| compound | space group | system | functional | remark | result |
|---|---|---|---|---|---|
| trivalent silicon center bonded to one Si and two O atoms near the interface in SiO2-covered Si0.75Ge0.25(110) strained to match Si | - | 1.4 Å into the amorphous SiO2 from interface 1, total charge 0, reaction: Si-Cl + H2O → Si-OH + HCl | DFT-r2SCAN | one path at one site in one model; a higher saddle may be missing; only H's modes are counted, with one too many at the saddle; not checked against measurements | ZPE correction to the forward barrier (H) 0.000 eV; ΔE_ZPE‡ (forward, D) 0.000 eV; zero-point vibrational energy correction to the reverse activation barrier, ordinary hydrogen (¹H) 0.103 eV; ZPE correction to the reverse activation energy (D) 0.073 eV; ΔZPE of reaction for H -0.103 eV; zero-point energy contribution to ΔE of reaction, with deuterium -0.073 eV |
| tungsten disilicide (WSi2) | I4/mmm | V_WV_Si | DFT-r2SCAN | not checked against measurements; uses lower magnetic states in which it wasn't relaxed; may not be converged with the cell's size | pair binding energy for Si vacancy and W vacancy (energy released on pairing) 0.55 eV |
| substitutional defect Ti_W in an unsupported 2H-WTe2 sheet one monolayer thick | - | - | DFT-HSE06 | a lower bound, as the guest's own compounds aren't counted; not checked against measurements | formation enthalpy of the neutral defect, ΔHf(q = 0), W-rich, Ti chemical potential set by hcp Ti -1.15 eV; formation enthalpy of the neutral defect, ΔHf(q = 0), Te-rich, Ti chemical potential set by hcp Ti -1.54 eV |
| elementary step Al(C2H5)3Cl(ads) + Cu(ads) → Al(C2H5)2Cl(ads) + Cu(C2H5)(ads) on θ-CuAl2(101) (Al/Cu termination) | - | - | harmonic transition-state theory on r2SCAN+rVV10//rev-vdW-DF2 | the same calculation in rev-vdW-DF2 missed its lab check on barriers; only an estimate, as no saddle converged | common logarithm of the rate constant of the forward reaction in s⁻¹ per site, at 200 °C and unit coverages 9.3; common logarithm of the rate constant of the forward reaction in s⁻¹ per site, at 300 °C and unit coverages 9.7; common logarithm of the rate constant of the forward reaction in s⁻¹ per site, at 400 °C and unit coverages 10.0; log10 of the reverse rate constant in s⁻¹ at 300 °C, per site at unit coverages 2.5 |
| ordered inverse spinel zinc orthostannate | P4_122 | substitutional Ba on the Zn site (Ba_Zn), 4c Wyckoff site, 4 O neighbors, mean distance 1.99 Å | DD-RSH-CAM | - | FWHM at 300 K of the luminescence from electron capture by a centre of charge +1 0.64 eV |
| Ru(0001), with a quarter layer of O in hcp hollows (2×2) | - | surface Ru atom (bonded to O and 9 Ru, and to Zn of the adsorbate; 1.1 Å below the adsorbate-free surface's top heavy atom; one of 3 alike) beside reacted ZnMe2 (split into CH3Zn (on Ru) and CH3 (on Ru)), coverage 0.99 per nm² | r2SCAN on r2SCAN+rVV10 geometries | other products may be lower | ground-state Bader charge of Ru 0.17 e; Bader charge on core-ionised Ru, counting the hole's positive charge -0.13 e |
| a-GaZnO (Ga:Zn = 1:1) | - | Zn atom (bonded to 4 O at 1.92 to 2.02 Å) (the lower in coupling of 2 such), quenched sample no. 4, free of defects | r2SCAN with semicore states | such values missed their lab check; a learned potential made the glass | ⁶⁷Zn NQCC (C_Q) -20.1 MHz |
| an extra Co atom in amorphous Y2O3 | - | mean over cells' lowest sites | DFT-r2SCAN | not checked against measurements; a learned potential made the glass; charge or spin leaves the guest in some cells | (0/-1) level relative to the valence band maximum 3.66 eV |